Calculated properties

| formula | system | theory | remark | adsorbate binding energy Eb (more negative = stronger binding) [eV] |
|---|---|---|---|---|
| NH3 adsorbate on a fluorinated α-Al2O3(0001) slab, 15.3 bridging F atoms/nm² | coverage 0.73 per nm², intact | RPBE-D3//r2SCAN+rVV10 | not checked against measurements | -0.13 |
| AlMe2Cl adsorbed on amorphous SiO2 with 4.1 Si-CH3 per nm² | coverage 0.69 per nm², intact | RPA@PBEsol//r2SCAN+rVV10 | not checked against measurements; one small patch, and a learned potential made the glass; counts from the monomer, though the vapour can be largely dimers | -0.81 |
| SiMe3(OH) adsorbed on Si(100)-(2×1), with one H on each dimer atom | coverage 0.85 per nm², intact | rev-vdW-DF2//r2SCAN+rVV10 | not checked against measurements | -0.37 |